First-principles data

* Ga₄N₂PAs [Cm]: HSE06 computed band gap 0.0 eV
* Ca2C [Fm-3m]: sX-LDA computed band gap 0.5 eV
* Zr₃GeO₈ [I4̄2m], at 1.5 GPa: LDA computed band gap 4.0 eV
* IrBa₃O₆ [C2/m]: r2SCAN computed band gap 0.5 eV